Calculated properties

- SnGeSe2, free-standing 2D crystal: DFT (PBE) (remark: doubtful) ionization energy 4.3 eV
- Co (Fm-3m), (111) surface, 8.0 Å film: DFT (PBEsol) WF 5.1 eV; vs expt.: Co (fcc, Fm-3m): work function 5 eV